Simulation summary

We ran r²SCAN on MnP-type nickel germanide and found that its r2SCAN electron-phonon resistivity at room temperature in the lowest-resistivity direction is 9.76 μΩ-cm, its ρ_max/ρ_min over crystal directions in r2SCAN is 1.25, its phonon contribution to the resistivity at 77 K (Ziman formula, r2SCAN meta-GGA) is 1.61 μΩ-cm, its phonon-limited temperature coefficient of resistivity α (r2SCAN, 300 K) is 0.366 % per K, its r2SCAN Drude scattering time τ at room temperature is 17.0 fs and its plasma energy ħω_p (r2SCAN) is 5.12 eV.